With r2SCAN+U, we obtain for LiSr2NiO4 (I4/mmm, no. 139) a formation enthalpy of -2.23 eV/atom.
Calculations on YNbN2I2 (P21/m, no. 11) with r2SCAN+D4 yield a formation enthalpy of -1.43 eV/atom.
Calculations on YP5 (yttrium pentaphosphide) (P21/m, no. 11) with r2SCAN+rVV10 yield a formation enthalpy of -0.66 eV/atom.
With r2SCAN+D4, we obtain for LuCuTe2 (P3m1, no. 156) a formation enthalpy of -0.96 eV/atom.
With HSE06+D3, we obtain for Ag2HgSiSe4 (I-42m) a formation enthalpy of -0.31 eV/atom.
Calculations on Ag3NbSe4 (P-43m, no. 215) with PBE yield a formation enthalpy of -0.45 eV/atom.
Calculations on Li2NiRhO4 (P2/m, no. 10) with r2SCAN yield a formation enthalpy of -1.50 eV/atom.
With PBE, we obtain for La2Ni5B4 (C2/m, no. 12) a formation enthalpy of -0.47 eV/atom.
With r2SCAN, we obtain for Tl3VS4 (I-43m) a formation enthalpy of -0.74 eV/atom.
Calculations on Re2MnB3 (Cmcm, no. 63) with PBE yield a formation enthalpy of -0.27 eV/atom.
With r2SCAN, we obtain for TaNF (I4/mmm, no. 139) a formation enthalpy of -2.08 eV/atom.
With r2SCAN, we obtain for NaPdH3 (Pm-3m, no. 221) a formation enthalpy of -0.30 eV/atom.
Calculations on Be(CN)2 (P-43m, no. 215) with PBE yield a formation enthalpy of -0.08 eV/atom.
With r2SCAN, we obtain for LuScCo2Si4 (Amm2, no. 38) a formation enthalpy of -0.67 eV/atom.
With HSE06, we obtain for MnTe2 (manganese ditelluride) (P-3m1, no. 164) a formation enthalpy of -0.35 eV/atom. In the lab, MnTe2 (Pa-3) shows a formation enthalpy of -30 kcal/mol (298 K).
Calculations on Fe2Be (I4/mcm, no. 140) with PBE yield a formation enthalpy of -0.11 eV/atom.
Calculations on half-Heusler ZrCoAs with PBE yield a formation enthalpy of -0.87 eV/atom.
Calculations on Cs2CoO3 (C2/m, no. 12) with r2SCAN yield a formation enthalpy of -1.45 eV/atom.
Calculations on CsPbInSe3 (Cmcm, no. 63) with r2SCAN+rVV10 yield a formation enthalpy of -0.94 eV/atom.
Calculations on ordered Rb0.5Li0.5LuO2 (R3m, no. 160) with r2SCANh yield a formation enthalpy of -3.03 eV/atom.
With r2SCAN+rVV10, we obtain for AcMoBO6 (P21, no. 4) a formation enthalpy of -2.89 eV/atom.
Calculations on TlCl (thallium monochloride) (P63/mmc, no. 194) with r2SCAN+rVV10 yield a formation enthalpy of -1.16 eV/atom. In experiments on TlCl (cubic, Pm-3m), the formation enthalpy is -203.7 kJ/mol.
With r2SCAN+U, we obtain for Mn2(SO4)3 (dimanganese trisulfate) (P-1, no. 2) a formation enthalpy of -1.67 eV/atom. When Mn2(SO4)3 (amorphous) is measured, the formation enthalpy is -2768 kJ/mol (298 K).
With r2SCAN, we obtain for ScWB4 (Cmmm, no. 65) (no spin) a formation enthalpy of -0.66 eV/atom.